Computed values

Si dangling bond (backed by three O) with added H near the interface of SiO2 on Si(111), 4.8 Å into the a-SiO2 from interface 2
functional: HISS
remark: one site in one model; a lower structure may be missing; the same calculation in HSE06 missed its lab check
E(products) − E(reactants) for passivation by atom exchange with molecular H2, with εF at silicon midgap: -2.08 eV

O vacancy decorated with 2 H near the interface of amorphous SiO2 on amorphous InGaZnO4 (model no. 2), 1.8 Å into the a-SiO2 from interface 2
functional: HISS
remark: one site in one model; the passivant doesn't stay bonded at the defect; its depth differs with its charge; not checked against measurements
energy of reaction for passivation, atoms referenced to H2 molecules, Fermi energy at midgap of a-InGaZnO4 (negative = exothermic): -2.61 eV

Ge dangling bond (backed by two Si and one Ge) with added H near the interface of SiO2 on relaxed Si0.75Ge0.25(001), Si0.75Ge0.25 side of interface 1, d = 0.9 Å
functional: DFT (r2SCAN)
remark: one site in one model; a lower structure may be missing; the same calculation in HSE06 missed its lab check
passivation energy ΔE_pass w.r.t. molecular H2 at EF − E_VBM = Eg/2 in Si0.75Ge0.25 (< 0 if exothermic): -0.89 eV

missing O atom with 2 H atoms added, near the boundary of amorphous HfO2 on amorphous InGaZnO4, 0.0 Å into the a-HfO2 from interface 1
functional: DFT (r2SCAN)
remark: one site in one model; includes a wider rearrangement of the stack; a lower structure may be missing; the passivant doesn't stay bonded at the defect; its depth differs with its charge; not checked against measurements
energy of reaction for passivation, atoms referenced to H2 molecules, Fermi energy at midgap of a-InGaZnO4 (negative = exothermic): -3.12 eV

V_O + H near the interface of a-Al2O3 on a-InGaZn4O7, 2.2 Å into the a-InGaZn4O7 from interface 1
functional: DFT (r2SCAN)
remark: one site in one model; a lower structure may be missing; the passivant doesn't stay bonded at the defect; includes a wider rearrangement of the stack; its depth differs with its charge; not checked against measurements
energy of reaction for passivation, atoms referenced to H2 molecules, Fermi energy at midgap of a-InGaZn4O7 (negative = exothermic): -0.85 eV

V_O + H near the interface of a-HfO2 on a-In3GaZn2O8, 2.0 Å into the a-HfO2 from interface 1
functional: hybrid DFT (HSE06)
remark: one site in one model; a lower structure may be missing; the passivant doesn't stay bonded at the defect; its depth differs with its charge; not checked against measurements
energy of reaction for passivation, atoms referenced to H2 molecules, Fermi energy at midgap of a-In3GaZn2O8 (negative = exothermic): -1.45 eV

an O vacancy with added 2 H near the interface of amorphous Al2O3 on amorphous InGaZnO4, 1.5 Å into the amorphous InGaZnO4 from interface 1
functional: DFT (r2SCAN)
remark: one site in one model; a nearby site is lower; a lower state of another sort isn't counted; a lower structure may be missing; the passivant doesn't stay bonded at the defect; includes a wider rearrangement of the stack; not checked against measurements
energy of reaction for passivation, atoms referenced to H2 molecules, Fermi energy at midgap of a-InGaZnO4 (negative = exothermic): -2.75 eV

V_O + H near the interface of a-HfO2 on a-InGa3Zn2O8, 0.7 Å into the a-InGa3Zn2O8 from interface 1
functional: HISS
remark: one site in one model; a nearby site is lower; a lower state of another sort isn't counted; a lower structure may be missing; the passivant doesn't stay bonded at the defect; its depth differs with its charge; not checked against measurements
energy of reaction for passivation, atoms referenced to H2 molecules, Fermi energy at midgap of a-InGa3Zn2O8 (negative = exothermic): -2.39 eV

a Si dangling bond (backed by three C) with added H near the interface of SiO2 on the polar faces of 4H-SiC (model 3), 0.7 Å into the 4H-SiC from interface 1, the Si face, (0001), of 4H-SiC against SiO2
functional: HISS
remark: one site in one model; a lower structure may be missing; the same calculation in HSE06 missed its lab check
defect passivation energy (products minus reactants) for a molecular H2 reservoir, with EF midway between the VBM and CBM of 4H-SiC: -1.67 eV

substitutional tin (Sn_Ga) with additional hydrogen near the a-Al2O3/a-InGa3Zn2O8 heterointerface, 2.2 Å into the a-InGa3Zn2O8 from interface 1
functional: HISS
remark: one site in one model; not checked against measurements
energy of reaction for passivation, atoms referenced to H2 molecules, Fermi energy at midgap of a-InGa3Zn2O8 (negative = exothermic): -1.78 eV

a Zn vacancy with added H near the interface of amorphous HfO2 on amorphous InGaZn4O7, 2.2 Å into the amorphous InGaZn4O7 from interface 1
functional: DFT (r2SCAN)
remark: one site in one model; includes a wider rearrangement of the stack; the passivant doesn't stay bonded at the defect; its depth differs with its charge; not checked against measurements
energy of reaction for passivation, atoms referenced to H2 molecules, Fermi energy at midgap of a-InGaZn4O7 (negative = exothermic): -1.81 eV

an O vacancy with added 2 H near the interface of amorphous Al2O3 on bixbyite In2O3(001), 0.1 Å into the amorphous Al2O3 from interface 1
functional: DFT (r2SCAN)
remark: one site in one model; a nearby site is lower; a lower state of another sort isn't counted; a lower structure may be missing; the passivant doesn't stay bonded at the defect; the defect moves or rebonds away from this site; includes a wider rearrangement of the stack; an unsure charge correction; not checked against measurements
reaction energy ΔE for passivation with a reservoir of H2 molecules and the Fermi level in the middle of the bixbyite In2O3 band gap (exothermic if ΔE < 0): -3.40 eV

Si vacancy with added 2 H near the interface of HfO2/SiO2 on Si0.75Ge0.25(001) strained to Si, 3.1 Å deep in Si0.75Ge0.25, from interface 1 at its top (001) face bordering SiO2
functional: hybrid DFT (HSE06)
remark: one site in one model; the defect moves or rebonds away from this site; an unsure charge correction; not checked against measurements
passivation energy ΔE_pass w.r.t. molecular H2 at EF − E_VBM = Eg/2 in Si0.75Ge0.25 (< 0 if exothermic): 2.14 eV